DFT results

Compound; Symmetry; System; Theory; Result; expt.
TiNbC2; P4/mmm; -; WC; "near-Fermi-level density of states (DOS, window half-width ≈ 0.2 eV) 0.317 states/eV per atom; Fermi-surface average of v_F 6.265 10⁵ m/s"; -
SrSnZr2O6; P4/mmm; -; GW (G0W0 from PBE); theoretical E_gap 3.78 eV; -
MgZn2O3; Imm2; at 10 GPa; r²SCAN; "first-shell O bond distance (max.) 1.943 Å; change in cell volume -5.958 %"; -
gallium monosulfide (GaS); -; 2D form; SCAN; conduction band minimum below the vacuum level 3.61 eV; -
Al2S3; Cc; -; GW (G0W0 from PBE); theoretical E_gap 4.31 eV; Al2S3 (α, P61): band gap = 4.1 eV (300 K)
hexagonal NaMgP; No. 186; biaxial ε_∥ = +0.75%, (0001) plane; HSE06@PBE; theoretical E_gap 1.69 eV; -
cubic Ti₄C₃N; No. 221; -; DFT-LDA; B_0 292 GPa; -
Zr4CN3; Pm-3m; at 7.5 GPa; DFT-LDA; near-Fermi-level density of states (DOS, window half-width ≈ 0.2 eV) 0.281 states/eV per atom; -
Mn2RuPtAs2; Pmn21; -; MACE-MPA-0 (machine-learned potential); formation energy -0.23 eV per atom; -
monoclinic CrAlB₃; No. 8; -; SevenNet-0 (machine-learned potential); formation energy -0.28 eV per atom; -
RhAl3; R-3m; -; GGA-PBEsol; theoretical E_gap 0.00 eV; -
rhombohedral Zn₅Sb; No. 155; -; GGA-PBE; theoretical E_gap 0.00 eV; -